Q: What does SCAN+rVV10 give for PdIn2 (I4/mcm)?
A: The mean density of states in a window of roughly ±0.4 eV centred on E_F is 0.382 states/eV per atom.

Q: What does GGA-PBEsol give for CuNi7PtRu3 (#47)?
A: The mean density of states in a window of roughly ±0.4 eV centred on E_F is 1.691 states/eV per atom, the isotropic shear modulus μ (Hill approximation) is 102.0 GPa, the isotropic Young's modulus in the Voigt–Reuss–Hill (VRH) scheme is 270.2 GPa, the Poisson's ratio from the Hill-averaged bulk and shear moduli is 0.325, the polycrystalline longitudinal sound velocity is 5.837 km/s and the polycrystalline transverse sound velocity is 2.971 km/s.

Task: estimate the PBEsol+SOC result for Co3Al2Si (P4/mmm) (spins alternating (100) planes).
Answer: mean density of states in a window of roughly ±0.4 eV centred on E_F 0.600 states/eV per atom, max. atomic spin moment m_s 0.000 μB and energy difference ΔE relative to the calculation started from ferromagnetic (FM) order 10.45 meV per Co atom

Task: estimate the AM05 result for O8Pd4Sr (#166).
Answer: mean density of states in a window of roughly ±0.4 eV centred on E_F 0.805 states/eV per atom

Task: estimate the vdW-DF-C09 result for LaZnHfAs3 (P21/m).
Answer: mean density of states in a window of roughly ±0.4 eV centred on E_F 0.145 states/eV per atom

Q: What does r²SCAN give for HfIn3Ti12 (#44) (at 3 GPa)?
A: The mean density of states in a window of roughly ±0.4 eV centred on E_F is 1.052 states/eV per atom.

Q: What does GGA-PBEsol give for Sr3RuFe2S9 (P-3m1)?
A: The mean density of states in a window of roughly ±0.4 eV centred on E_F is 0.869 states/eV per atom, the DOS spin polarization near E_F is -12.37 % and the max. atomic spin moment m_s is 2.415 μB.

Task: estimate the LDA (VWN) result for PtNi3 (I4/mmm) (no spin).
Answer: mean density of states in a window of roughly ±0.4 eV centred on E_F 2.065 states/eV per atom

Task: estimate the HSE result for BiPd8Sn2 (#12) (+0.8% uniaxial strain along [100]).
Answer: mean density of states in a window of roughly ±0.4 eV centred on E_F 0.331 states/eV per atom, strain energy per atom 0.178 meV/atom and tension-positive uniaxial stress 0.521 GPa

Task: estimate the TM result for Nb2W4C3N3 (P3m1).
Answer: mean density of states in a window of roughly ±0.4 eV centred on E_F 0.273 states/eV per atom

Task: estimate the r²SCAN result for Al6Co8InZn (#69).
Answer: mean density of states in a window of roughly ±0.4 eV centred on E_F 0.382 states/eV per atom

Task: estimate the r²SCAN result for Al4Pt2V (#166) (+2% uniaxial strain along [1-100]) (remark: not the ground state).
Answer: mean density of states in a window of roughly ±0.4 eV centred on E_F 0.392 states/eV per atom, strain energy per atom 4.445 meV/atom and tension-positive uniaxial stress 4.568 GPa

Q: What does GGA-PBEsol give for As6Ba4BiCu8Sn (#121) (on the lattice of Ba4Ag8SnBiAs6)?
A: The mean density of states in a window of roughly ±0.4 eV centred on E_F is 0.363 states/eV per atom.

Task: estimate the v2-sregTM result for Mo2O8W (#12).
Answer: mean density of states in a window of roughly ±0.4 eV centred on E_F 0.274 states/eV per atom

Q: What does r²SCAN give for Cu4NiS7Si2 (#5)?
A: The mean density of states in a window of roughly ±0.4 eV centred on E_F is 0.328 states/eV per atom, the DOS spin polarization near E_F is -20.26 % and the max. atomic spin moment m_s is 1.213 μB.

Task: estimate the r²SCAN result for ordered Hf0.5Zr0.5NbGa (#129).
Answer: mean density of states in a window of roughly ±0.4 eV centred on E_F 0.737 states/eV per atom and energy difference ΔE with respect to the P4/mmm ordered configuration -0.588 meV/atom

Task: estimate the r2SCAN+D3(BJ) result for PtSe6SnV (#8) (spins alternating (010) planes).
Answer: mean density of states in a window of roughly ±0.4 eV centred on E_F 0.432 states/eV per atom and max. atomic spin moment m_s 1.617 μB

Task: estimate the OFR2 result for PtSe6V2 (#12) (spins ferromagnetic).
Answer: mean density of states in a window of roughly ±0.4 eV centred on E_F 0.446 states/eV per atom, DOS spin polarization near E_F 49.68 % and max. atomic spin moment m_s 1.258 μB

Task: estimate the r2SCAN+SOC result for Pd2AgCu3 (P4/mmm).
Answer: mean density of states in a window of roughly ±0.4 eV centred on E_F 0.290 states/eV per atom

Task: estimate the GGA-PBEsol result for AgCu2GaS4 (#31).
Answer: mean density of states in a window of roughly ±0.4 eV centred on E_F 0.633 states/eV per atom

Task: estimate the GGA-PBEsol result for BiPd5 (#67) (+2.25% uniaxial strain along [100]).
Answer: mean density of states in a window of roughly ±0.4 eV centred on E_F 0.777 states/eV per atom, strain energy per atom 2.748 meV/atom and tension-positive uniaxial stress 2.309 GPa

Q: What does GGA-PBEsol give for Pb2Sn2MgCdTe6 (C2)?
A: The mean density of states in a window of roughly ±0.4 eV centred on E_F is 0.166 states/eV per atom.

Q: What does GGA-PBEsol give for Se4SnTe2Zn5 (#25)?
A: The mean density of states in a window of roughly ±0.4 eV centred on E_F is 0.335 states/eV per atom.

Task: estimate the optB86b-vdW result for AuInZr (#215).
Answer: mean density of states in a window of roughly ±0.4 eV centred on E_F 0.829 states/eV per atom

Q: What does GGA-PBEsol give for ordered Ti4Si0.5Ge0.5C2S (#44)?
A: The mean density of states in a window of roughly ±0.4 eV centred on E_F is 0.348 states/eV per atom.

Q: What does LDA give for ordered Sr0.5Ca0.5Sn0.75Ge0.25N (#6)?
A: The mean density of states in a window of roughly ±0.4 eV centred on E_F is 0.200 states/eV per atom.

Q: What does TM give for NbNiGe (Pnma)?
A: The mean density of states in a window of roughly ±0.4 eV centred on E_F is 0.619 states/eV per atom.

Q: What does LAK give for ordered MoIn0.5Ga0.5O4 (#44) (at 2.5 GPa)?
A: The mean density of states in a window of roughly ±0.4 eV centred on E_F is 0.203 states/eV per atom, the DOS spin polarization near E_F is 92.34 % and the max. atomic spin moment m_s is 1.279 μB.

Q: What does HSE12s give for Fe7Ni5 (#25)?
A: The mean density of states in a window of roughly ±0.4 eV centred on E_F is 0.267 states/eV per atom, the DOS spin polarization near E_F is -28.54 % and the max. atomic spin moment m_s is 3.381 μB.

Task: estimate the optB88-vdW result for IrNi3Si5Ti3 (#160) (+2% biaxial strain in the (0001) plane).
Answer: mean density of states in a window of roughly ±0.4 eV centred on E_F 0.496 states/eV per atom

Task: estimate the MGGAC result for ordered Hf0.5Zr0.5CuGa (#187) (P-6m2 order with 25% unlike pairs).
Answer: mean density of states in a window of roughly ±0.4 eV centred on E_F 0.473 states/eV per atom

Task: estimate the BEEF-vdW result for ordered InSb0.5As0.5 (#187).
Answer: mean density of states in a window of roughly ±0.4 eV centred on E_F 0.516 states/eV per atom